Calculated properties

Within LDA, AlN (wurtzite), Ca content 16.7% and Hf content 16.7% of cation sites ((0001) thin film, -1% epitaxial strain, one Al$_{32}$Ca$_8$Hf$_8$N$_{48}$ SQS supercell, lowest unconstrained path found for ferroelectric switching of 48 f.u.) (remark: not checked against measurements) is found to have a switching barrier of 44.1 meV per formula unit.
gaseous Ru(acac)2(CO) (name: bis(acetylacetonato)(carbonyl)ruthenium) was studied in G0W0@ωB97X-D3(BJ)//ωB97X-D3(BJ) (remark: not checked against measurements), where its binding energy of occupied level 7 (counted from the highest, with levels of like energy grouped) equals 10.7 eV, its binding energy of occupied level 8 (counted from the highest, with levels of like energy grouped) equals 11.5 eV, its binding energy of occupied level 9 (counted from the highest, with levels of like energy grouped) equals 12.3 eV, its binding energy of occupied level 10 (counted from the highest, with levels of like energy grouped) equals 12.7 eV, its binding energy of occupied level 11 (counted from the highest, with levels of like energy grouped) equals 13.1 eV and its binding energy of occupied level 12 (counted from the highest, with levels of like energy grouped) equals 13.5 eV.
The etch step Br2(g) → Br (on a further Ge) + Br (on the site's neighbour Ge and the site's own Ge), with the surface's Ge-Ge (the named bond) parted (the first reaction of Br2 near the Ge-Ge back bond of (*Ge)2(*GeBr)GeBr) on Ge(100)-2×1 with the dangling bond of every dimer atom saturated by one Br (computational cell spanning 1.28 nm² in the surface plane) was studied in transition-state theory on rev-vdW-DF2//r2SCAN+rVV10 (remark: r2SCAN+rVV10 missed its lab check on barriers; a higher saddle may lie on the way; another bond may react more easily), where its log10 of the rate of crossing the barrier in s⁻¹ (from the gas at 1 Torr, per free site, 25 °C) equals -7.3, its log10 of the rate of crossing the barrier in s⁻¹ (from the gas at 1 Torr, per free site, 250 °C) equals -3.3, its log10 of the rate of crossing the barrier in s⁻¹ (from the gas at 1 Torr, per free site, 600 °C) equals -1.1, its log10 of the rate constant of crossing the barrier in s⁻¹ (from the adsorbed state, 25 °C) equals -1.0, its log10 of the rate constant of crossing the barrier in s⁻¹ (from the adsorbed state, 250 °C) equals 4.6 and its log10 of the rate constant of crossing the barrier in s⁻¹ (from the adsorbed state, 600 °C) equals 7.6.
a Si dangling bond (backed by two N and one O) with Al in place of the Si near the interface of SiO2 on Si3N4 (in the amorphous Si$_3$N$_4$, 0.7 Å away from interface 2) was studied in HSE06 (remark: one site in one model; the glass itself may hold the carrier; includes a wider rearrangement of the stack; this method missed its lab check), where its transition level above valence band of amorphous Si3N4 (0/-1) equals 3.82 eV.
gaseous Al(iPr)Cl2 (name: dichloro(isopropyl)aluminium) was studied in G0W0@ωB97X-D3(BJ)//ωB97X-D3(BJ) (remark: not checked against measurements), where its binding energy of occupied level 2 (counted from the highest, with levels of like energy grouped) equals 11.8 eV, its binding energy of occupied level 3 (counted from the highest, with levels of like energy grouped) equals 12.1 eV, its binding energy of occupied level 4 (counted from the highest, with levels of like energy grouped) equals 12.5 eV, its binding energy of occupied level 5 (counted from the highest, with levels of like energy grouped) equals 12.5 eV, its binding energy of occupied level 6 (counted from the highest, with levels of like energy grouped) equals 12.5 eV and its binding energy of occupied level 7 (counted from the highest, with levels of like energy grouped) equals 13.3 eV.
An In atom (bonded to 5 O; 3.85 Å from the defect) at an O vacancy (charge +2; the missing O was bonded to 2 In and 1 Ga; nearest metals Ga at 2.0 Å, In at 2.2 Å, In at 2.6 Å, In at 3.0 Å and Ga at 3.4 Å) in In-Ga-O in the amorphous phase (In:Ga at. ratio 2:1) was studied in LAK on r2SCAN geometries (remark: such values missed their lab check, which had only other elements; a learned potential made the glass), where its quadrupole coupling C_Q of ¹¹⁵In equals -116 MHz.
Within r2SCAN, an O atom (bonded to 2 In and 2 Zn; 2.88 Å from the defect) at an O vacancy (charge 0; the missing O was bonded to 2 In and 2 Zn; nearest metals In at 1.7 Å, Zn at 2.1 Å, Zn at 2.4 Å, In at 2.6 Å and Zn at 3.2 Å) in In-Zn-O in the amorphous phase (In:Zn at. ratio 1:2) (remark: not checked against measurements; a learned potential made the glass; it may ionize in a larger cell; with the core hole its sign may differ) is found to have an initial-state O 1s binding-energy shift (relative to its element's mean in the defect-free film) of 0.66 eV and an initial-state O 1s binding-energy shift (relative to the same atom without the defect) of 0.08 eV.
the aqueous cleavage of the Si-Sn bond of SiH2(OH)-SnH3 (a cluster model of SiGeSn) by F⁻ (3 further explicit waters, etchant at 1 mol/L, associative path) was studied in ωB97M-V/C-PCM//B3LYP-D4 (remark: this method missed its lab check; no saddle was found, so a constrained structure stands in for it; in ωB97M-V/SMD it lies below a neighboring minimum, so is no barrier from that side), where its Gibbs energy of the second transition state relative to the separated reactants (Si-Sn breaks, 25 °C) equals 19.0 kJ/mol.
The P-Be pair (PIn–BeIn) in indium phosphide (charge -1, atom: P with 3 In at 2.49 to 2.51 Å and 1 P at 2.85 Å, 2.9 Å from the defect) was studied in PBEsol ΔSCF on r2SCAN geometries (remark: such values missed their lab check, which had only other elements; one k-point can split like atoms by about 0.3 eV), where its core-level P 2p binding-energy shift (relative to the perfect crystal) equals -0.87 eV.
Within DD-RSH-CAM, a substitutional Ce impurity at the Sr site (CeSr) in ferroelectric strontium bismuth tantalate (remark: a further charge may be stable; not checked against measurements) is found to have a highest stable charge of 2 e and a lowest stable charge of 0.00 e.
Within r2SCAN, V migration by the vacancy mechanism in NbAl3 in I4/mmm (on Al's site, paired with a vacancy of Al) (remark: not checked against measurements) is found to have a solute-vacancy binding energy (positive if they attract) of 0.29 eV.
a near-interface V_Ga at Al$_2$SiO$_5$/GaN(0001) (4.1-Å depth in GaN relative to interface 2, (000$\bar{1}$) (N-polar) GaN face adjoining Al$_2$SiO$_5$, bonded to 4 N atoms) was studied in TASK (remark: one site in one model; a metastable level in HSE06; the same calculation in HSE06 missed its lab check), where its transition level above valence band of GaN (+1/0) equals 0.43 eV.
Within HSE06, a Si dangling bond (backed by three Si, a model of the Pb1 centre) with Sb in place of the Si near the interface of Si$_4$O$_5$N$_2$ on Si(001) (d$_{int}$ = 1.1 Å (in Si, from interface #2)) (remark: one site in one model; shallow levels aren't counted) is found to have a stable charge across the gap of Si of 0.00 e.
antipolar orthorhombic (Pbca) HfO2 with Sn on 6.25% of the cation sites (clamped to the polar phase's (111) plane at -2% biaxial strain, in its own lowest orientation, one quasi-random Hf30Sn2O64 cell) was studied in PBEsol (remark: not checked against measurements), where its shortest edge of the pseudocubic cell equals 4.961 Å, its middle edge of the pseudocubic cell equals 5.014 Å and its longest edge of the pseudocubic cell equals 5.183 Å.
An O atom (bonded to 1 In and 2 Ga at 1.85 to 2.18 Å) in a-InGaZnO (In:Ga:Zn = 1:4:1) (pristine structure from quench run 3) was studied in r2SCAN with semicore states (remark: such values missed their lab check; a learned potential made the glass), where its quadrupole coupling C_Q of ¹⁷O equals 6.36 MHz.
Within r2SCAN, Ti diffusion along the Rh(111)/Si-terminated 3C-SiC(111) coincidence interface (4:3 lattice match, 30° rotation, strains of 0.7% and 0.7% in SiC) (remark: this method missed its lab check; an idealized interface) is found to have an activation energy including any defect formation (along [-101]) of 3.20 eV, an activation energy including any defect formation (along [1-21]) of 3.20 eV, an activation energy in the easiest direction minus the bulk's of -0.53 eV and an activation energy in the easiest direction minus the bulk's, plus the segregation energy of -0.64 eV.
SiH(NMe2)3 adsorbed on fluorinated bixbyite Y2O3(111), with 3.1 bridging F per nm² (adsorbed without dissociation, 0.52/nm²) was studied in r2SCAN+rVV10, where its net Bader charge on the adsorbate equals 0.09 e and its vacuum level shift on adsorption equals -0.12 eV.
Within r2SCAN+rVV10, one Ta atom on free-standing single-layer trigonal-prismatic (1H) MoS$_2$ with one top-face S vacancy, at 2% biaxial tensile strain (adsorbed state reached from the upper face, periodic substrate layer of 80 atoms) is found to have a highest filled level relative to the vacuum (on the atom's side) of -4.87 eV and a lowest empty level relative to the vacuum (on the atom's side) of -4.55 eV.
a 5-atom Mo cluster on bare monoclinic ZrO2(-111) (lowest form found, unreacted with the surface) was studied in r2SCAN+rVV10 (remark: this method missed its lab check; rests on an intact structure that is metastable against reacting with the surface), where its binding energy per atom against isolated adatoms (positive if bound) equals 2.30 eV and its energy to detach one atom as an isolated adatom equals 2.81 eV.
Within PBEsol on HSE06 geometries, an O vacancy (charge +2; 1.8 Å into the amorphous Al2O3 from the interface at the C face (000-1) of 4H-SiC; nearest its centre are O at 2.1 Å, Al at 2.1 Å and O at 2.5 Å) in a stack of Al$_2$O$_3$ on (0001)-oriented SiC (4H polytype) (remark: atoms' shifts narrowly missed their lab check; one small model of the interface; includes a wider rearrangement of the stack; atoms move off their sites) is found to have an initial-state O 1s binding-energy shift caused by the defect (one atom 2.1 Å from the defect's centre) of 1.37 eV, an initial-state Al 2p binding-energy shift caused by the defect (one atom 2.1 Å from the defect's centre) of 1.31 eV, an initial-state O 1s binding-energy shift caused by the defect (one atom 2.5 Å from the defect's centre, the lower in value of 2 sorts there) of 1.03 eV, an initial-state O 1s binding-energy shift caused by the defect (one atom 2.5 Å from the defect's centre, the higher in value of 2 sorts there) of 1.12 eV, an initial-state O 1s binding-energy shift caused by the defect (one atom 2.6 Å from the defect's centre) of 0.76 eV and an initial-state Al 2p binding-energy shift caused by the defect (one atom 2.9 Å from the defect's centre, the lower in value of 2 sorts there) of 0.87 eV.
The reaction Nb-O + HCl → Nb-Cl + H-O of one molecule with one Nb-O bond in Nb$_2$O$_5$ (amorphous) (product state, one 1.87 Å Nb–O bond chosen for a low-energy product, attacked Nb bonded to 5 O, leaving O bonded to 2 Nb at 111° to the reacting bond) was studied in r2SCAN+rVV10 (remark: a learned potential made the glass; other bonds change too; the molecule splits at another bond first; the attacked bond doesn't fully break), where its Bader charge of the attacked Nb equals 2.82 e, its Bader charge of the leaving O equals -1.27 e, its Bader charge of the molecule's Cl equals -0.57 e and its Bader charge of the transferred H equals 0.66 e.
Within optB88-vdW//rev-vdW-DF2, the reaction Ru(dmpd)2* → Ru(CH3C(CH2)CHC(CH2)CH2)(dmpd)* + H* on Ru(10-15) precovered with 5.9 O per nm² (1.69 nm² cell, dmpd: 2,4-dimethylpentadienyl) (remark: the same calculation in rev-vdW-DF2 missed its lab check on clean surfaces' barriers; the layer rearranges into a higher form than its reference, and a lower one may exist; the search may have missed a lower arrangement of the layer; it binds differently on the clean surface) is found to have an energy of the transition state less that on the clean surface, both relative to the gas of 1.61 eV.
Within ωB97M-V with measured sublimation enthalpies and rev-vdW-DF2's formation energy of the solid, the reaction 1/2 [ScI3]2(g) + 5/2 SiH3CH3(g) → ScSi(s) + 3/2 SiI2(g) + 5/2 H2(g) + 5/2 CH4(g) (remark: this method missed its lab check) is found to have a reaction enthalpy at 298 K of 2.52 eV.
Within HSE06 on r2SCAN geometries, a Ga atom (bonded to 4 O; 2.57 Å from the defect) at an O vacancy holding one H (charge +1; as H on metal; the missing O was bonded to 1 In and 2 Ga; nearest metals Ga at 1.6 Å, Ga at 2.8 Å, In at 2.8 Å, In at 2.9 Å and Zn at 3.2 Å) in a-InGaZnO (In:Ga:Zn = 1:2:1) (remark: such values missed their lab check; a learned potential made the glass) is found to have a quadrupole coupling C_Q of ⁷¹Ga of 27.1 MHz.
The reaction Mg* + 2 F* + 2 Al(CH3)3(g) → Mg vacancy + Mg(CH3)2(g) + 2 AlF(CH3)2(g) at a top Mg atom (originally bonded to 3 O and 3 F) on fluorinated MgO(111), with 13.1 F per nm² (simulation cell with a 1.22 nm² cross-section parallel to the surface) was studied in ωB97M-V//r2SCAN+rVV10 (remark: r2SCAN+rVV10 missed its lab check on which materials etch), where its overall reaction energy per atom removed equals 6.85 eV.
Within r2SCAN-D4/SMD//B3LYP-D4, the aqueous cleavage of the Si-N bond of SiF3-N(SiH3)2 (a cluster model of silicon nitride) by OH⁻ (4 further explicit waters, etchant at 1 mol/L, associative path) (remark: this method missed its lab check; no saddle was found, so a constrained structure stands in for it; in ωB97M-V/SMD it lies below a neighboring minimum, so is no barrier from that side) is found to have a Gibbs energy of the first transition state relative to the separated reactants (Si-O forms, 25 °C) of 29.4 kJ/mol.
the gas-phase formation of SiHBr(CH$_3$)$_2$ and CH$_4$ from SiH(CH$_3$)$_3$ and HBr by protonolysis was studied in transition-state theory with Eckart tunneling on ωB97M-V//ωB97X-D3(BJ) (remark: this method missed its lab check on rates), where its log10 of the rate constant in cm³ molecule⁻¹ s⁻¹ (100 °C, high-pressure limit) equals -32.5, its log10 of the rate constant in cm³ molecule⁻¹ s⁻¹ (200 °C, high-pressure limit) equals -28.4, its log10 of the rate constant in cm³ molecule⁻¹ s⁻¹ (300 °C, high-pressure limit) equals -25.7 and its log10 of the rate constant in cm³ molecule⁻¹ s⁻¹ (400 °C, high-pressure limit) equals -23.8.
An O atom (bonded to 1 In, 1 Ga and 1 Zn; 3.84 Å from the defect) at an O vacancy holding one H (charge -1; as H on metal; the missing O was bonded to 2 In, 1 Ga and 1 Zn; nearest metals In at 1.7 Å, Ga at 2.0 Å, In at 2.4 Å, Zn at 2.7 Å and Zn at 3.4 Å) in amorphous InGaZnO4 of low density (4.75 g/cm³) was studied in r2SCAN (remark: such values missed their lab check; a learned potential made the glass; it may ionize in a larger cell; metals trap two of the electrons, and in HSE06 such forms are almost never as stable as charge +1), where its quadrupole coupling C_Q of ¹⁷O equals 4.77 MHz and its field-gradient asymmetry η equals 0.32.
subsurface interstitial O under the Si-terminated PtSi(011) surface (axes b < a < c, 1.3 O atoms/nm², most stable site 2.37 to 4.73 Å deep) was studied in RPBE on rescaled rev-vdW-DF2 geometries (remark: the same calculation in rev-vdW-DF2 missed its lab check on pure metals), where its absorption energy (O taken from gaseous H2O minus H2, negative if exothermic) equals 2.13 eV.
Within HSE06, a substitutional Pd impurity at the Ti site (PdTi) in rutile (titanium dioxide) (spin-polarized, total moment 0 μB at charge state 0 and 1 μB at charge state -1) (remark: depends on the cell's size; such barriers missed their lab check, and real ones can be far lower) is found to have a Marcus capture barrier (electron capture at charge 0) of 0.09 eV.
Within binary-encounter-Bethe (BEB) theory on G0W0 levels//ωB97X-D3(BJ), gaseous Ga(MeCp)Me (name: methyl(methylcyclopentadienyl)gallium) (remark: not checked against measurements) is found to have a total electron-impact ionization cross section at 50 eV of 21.3 Å², a total electron-impact ionization cross section at 70 eV of 22.2 Å², a total electron-impact ionization cross section at 100 eV of 21.4 Å², a total electron-impact ionization cross section at 200 eV of 16.9 Å², a total electron-impact ionization cross section at 500 eV of 10.0 Å² and a total electron-impact ionization cross section at 1000 eV of 6.17 Å².
TaI$_5$* dissociation to TaI$_4$* + I* on the (10$\bar{1}$2) face of Si-terminated TaSi$_2$ carrying 3.9 N(CH$_3$)$_2$ per nm² (1.53 nm² of surface per periodic cell) was studied in harmonic transition-state theory on rev-vdW-DF2 (remark: this method missed its lab check on clean surfaces' barriers; the surface itself rearranges; may be too fast, as any rise to the separated fragments isn't counted), where its log10 of the reaction probability per collision from the gas (300 °C, if the layer doesn't block it) equals -2.1.